When an O atom (bonded to 1 In and 2 Ga; 2.56 Å from the defect) at interstitial H (charge -1; as H on metal; nearest metals Ga at 1.7 Å, In at 1.8 Å, Ga at 2.3 Å, In at 2.8 Å and Ga at 3.6 Å) in a-InGaO (In:Ga = 1:5) is calculated with r2SCAN (remark: such values missed their lab check; a learned potential made the glass; usually not the lowest form at this charge), the quadrupole coupling C_Q of ¹⁷O is 5.92 MHz and the field-gradient asymmetry η is 0.51.
We ran HSE06 on r²SCAN geometries on an O atom (bonded to 1 Ga and 3 Zn; 3.79 Å from the defect) at an O vacancy (charge +2; the missing O was bonded to 2 Ga and 2 Zn; nearest metals Zn at 2.1 Å, Ga at 2.5 Å, Ga at 2.6 Å, Ga at 2.6 Å and Zn at 2.7 Å) in a-GaZnO (Ga:Zn = 1:2) (remark: such values missed their lab check; a learned potential made the glass) and found that its quadrupole coupling C_Q of ¹⁷O is -2.14 MHz.
When an O atom (bonded to 2 In and 2 Ga; 3.45 Å from the defect) at interstitial H (charge +1; as a hydroxyl; nearest metals Ga at 2.5 Å, In at 2.6 Å, Ga at 2.7 Å, In at 2.9 Å and Ga at 2.9 Å) in amorphous In-Ga-Zn oxide (In:Ga:Zn = 2:3:1) is calculated with LAK on r²SCAN geometries (remark: such values missed their lab check; a learned potential made the glass), the quadrupole coupling C_Q of ¹⁷O is 2.25 MHz.
We ran r2SCAN on an O atom (bonded to 3 Ga; 3.59 Å from the defect) at an O vacancy holding two H (charge +2; as one H on metal and a hydroxyl; the missing O was bonded to 3 Ga; nearest metals Ga at 1.9 Å, Ga at 2.0 Å, Ga at 2.1 Å, Zn at 3.0 Å and Ga at 3.1 Å) in a-GaZnO (Ga:Zn = 5:1) (remark: such values missed their lab check; a learned potential made the glass) and found that its quadrupole coupling C_Q of ¹⁷O is 5.52 MHz and its field-gradient asymmetry η is 0.71.
When an O atom (bonded to 2 Ga and 1 Zn at 1.84 to 1.95 Å) in a-GaZnO (Ga:Zn = 2:1) (defect-free, melt-quenched sample 8) is calculated with HSE06 on r²SCAN geometries (remark: such values missed their lab check; a learned potential made the glass), the quadrupole coupling C_Q of ¹⁷O is 5.42 MHz.
When an O atom (bonded to 1 Ga and 3 Zn; 3.65 Å from the defect) at an O vacancy with one H 2.2 Å away (charge -1; as H on metal; the missing O was bonded to 1 Ga and 3 Zn; the metals nearest to the vacant site are Zn at 1.5 Å, Zn at 1.9 Å, Zn at 2.1 Å, Ga at 2.3 Å and Ga at 3.4 Å) in a-GaZnO (Ga:Zn = 1:1) is calculated with LAK on r²SCAN geometries (remark: such values missed their lab check; a learned potential made the glass; the structure isn't a minimum in HSE06; metals trap two of the electrons), the quadrupole coupling C_Q of ¹⁷O is 2.88 MHz.
When an O atom (bonded to 4 In; 2.41 Å from the defect) at interstitial H (charge +1; as a hydroxyl; nearest metals In at 2.4 Å, In at 2.4 Å, In at 2.7 Å, Ga at 2.7 Å and Ga at 2.9 Å) in a-InGaO (In:Ga = 2:1) is calculated with LAK on r²SCAN geometries (remark: such values missed their lab check; a learned potential made the glass), the quadrupole coupling C_Q of ¹⁷O is 1.85 MHz.
We ran HSE06 on r²SCAN geometries on an O atom (bonded to 1 In, 1 Ga and 1 Zn; 2.91 Å from the defect) at an O vacancy holding one H (charge +1; as H on metal; the missing O was bonded to 2 In and 1 Ga; nearest metals In at 2.1 Å, In at 2.3 Å, Ga at 2.7 Å, Zn at 3.0 Å and Ga at 3.2 Å) in amorphous oxide with a metal composition of In:Ga:Zn = 2:1:3 (remark: such values missed their lab check; a learned potential made the glass; includes a lasting rearrangement of the glass) and found that its quadrupole coupling C_Q of ¹⁷O is 5.56 MHz.
When an O atom (bonded to 1 In and 2 Ga; 3.57 Å from the defect) at an O vacancy (charge 0; the missing O was bonded to 1 In and 2 Ga; nearest metals Ga at 1.3 Å, In at 1.9 Å, Ga at 2.0 Å, Zn at 3.3 Å and Ga at 3.4 Å) in amorphous oxide with a metal composition of In:Ga:Zn = 1:4:1 is calculated with LAK on r²SCAN geometries (remark: such values missed their lab check; a learned potential made the glass), the quadrupole coupling C_Q of ¹⁷O is 4.90 MHz.
When an O atom (bonded to 1 In and 2 Ga; 3.23 Å from the defect) at an O vacancy holding one H (charge -1; as H on metal; the missing O was bonded to 2 In, 1 Ga and 1 Zn; nearest metals Ga at 2.1 Å, In at 2.1 Å, Zn at 2.5 Å, In at 2.5 Å and In at 3.6 Å) in amorphous oxide with a metal composition of In:Ga:Zn = 3:2:1 is calculated with LAK on r²SCAN geometries (remark: such values missed their lab check; a learned potential made the glass; metals trap two of the electrons, and in HSE06 such forms are almost never as stable as charge +1; includes a lasting rearrangement of the glass; the sign means little, as η is near 1), the quadrupole coupling C_Q of ¹⁷O is 3.54 MHz.
We ran HSE06 on r²SCAN geometries on an O atom (bonded to 3 In and 1 Zn at 2.04 to 2.30 Å) in a-InZnO (In:Zn = 2:1) (defect-free, melt-quenched sample 4) (remark: such values missed their lab check; a learned potential made the glass) and found that its quadrupole coupling C_Q of ¹⁷O is 3.26 MHz.
When an O atom (bonded to 2 In and 1 Ga at 1.85 to 2.16 Å) in a-InGaO (In:Ga = 1:2) (defect-free, melt-quenched sample 5) is calculated with HSE06 on r²SCAN geometries (remark: such values missed their lab check; a learned potential made the glass), the quadrupole coupling C_Q of ¹⁷O is 6.31 MHz.
When an O atom (bonded to 4 In; 3.00 Å from the defect) at interstitial H (charge -1; as a hydroxyl; nearest metals Zn at 2.5 Å, Zn at 2.7 Å, In at 2.8 Å, In at 2.8 Å and In at 2.9 Å) in a-InZnO (In:Zn = 5:1) is calculated with r2SCAN (remark: such values missed their lab check; a learned potential made the glass; it may ionize in a larger cell; metals trap two of the electrons, and in HSE06 such forms are almost never as stable as charge +1; the sign means little, as η is near 1), the quadrupole coupling C_Q of ¹⁷O is 1.96 MHz and the field-gradient asymmetry η is 0.94.
We ran HSE06 on r²SCAN geometries on an O atom (bonded to 2 In and 1 Ga; 3.52 Å from the defect) at an O vacancy (charge +2; the missing O was bonded to 2 In and 1 Ga; nearest metals In at 2.3 Å, In at 2.4 Å, Ga at 3.3 Å, In at 3.4 Å and In at 3.6 Å) in amorphous In-Ga oxide (In:Ga = 1:1) (remark: such values missed their lab check; a learned potential made the glass) and found that its quadrupole coupling C_Q of ¹⁷O is 5.08 MHz.
When an O atom (bonded to 2 In and 2 Zn; 2.97 Å from the defect) at an O vacancy with one H 4.0 Å away (charge +1; as H on metal; the missing O was bonded to 1 In and 2 Zn; the metals nearest to the vacant site are Zn at 1.8 Å, In at 2.2 Å, Zn at 2.3 Å, In at 2.8 Å and Ga at 3.1 Å) in amorphous InGaZnO4 generated with a cooling rate of 270 K/ps is calculated with r2SCAN (remark: such values missed their lab check; a learned potential made the glass; includes a lasting rearrangement of the glass), the quadrupole coupling C_Q of ¹⁷O is 1.89 MHz and the field-gradient asymmetry η is 0.80.
We ran HSE06 on r²SCAN geometries on an O atom (bonded to 1 In, 1 Ga and 2 Zn at 1.93 to 2.23 Å) in amorphous oxide with a metal composition of In:Ga:Zn = 5:1:3 (defect-free, melt-quenched sample 5) (remark: such values missed their lab check; a learned potential made the glass) and found that its quadrupole coupling C_Q of ¹⁷O is -3.27 MHz.
We ran HSE06 on r²SCAN geometries on an O atom (bonded to 3 Ga; 2.39 Å from the defect) at interstitial H (charge -1; as H on metal; nearest metals Ga at 1.7 Å, Ga at 1.9 Å, Ga at 2.8 Å, Ga at 3.2 Å and Ga at 3.3 Å) in Ga2O3 in the amorphous state (remark: such values missed their lab check; a learned potential made the glass; usually not the lowest form at this charge) and found that its quadrupole coupling C_Q of ¹⁷O is 3.98 MHz.
We ran r2SCAN on an O atom (bonded to 1 In and 3 Zn; 2.53 Å from the defect) at interstitial H (charge -1; as H on metal; nearest metals Zn at 1.6 Å, Zn at 1.8 Å, Zn at 2.5 Å, In at 2.9 Å and Zn at 3.3 Å) in amorphous In-Zn oxide (In:Zn = 1:2) (remark: such values missed their lab check; a learned potential made the glass; usually not the lowest form at this charge) and found that its quadrupole coupling C_Q of ¹⁷O is -1.82 MHz and its field-gradient asymmetry η is 0.35.
When an O atom (bonded to 4 Zn; to 5 Zn without the defect; 2.79 Å from the defect) at an O vacancy (charge +2; the missing O was bonded to 1 Ga and 3 Zn; nearest metals Zn at 2.0 Å, Zn at 2.1 Å, Zn at 2.1 Å, Ga at 2.5 Å and Zn at 3.2 Å) in amorphous oxide with a metal composition of In:Ga:Zn = 1:3:6 is calculated with LAK on r²SCAN geometries (remark: such values missed their lab check; a learned potential made the glass), the quadrupole coupling C_Q of ¹⁷O is 3.23 MHz.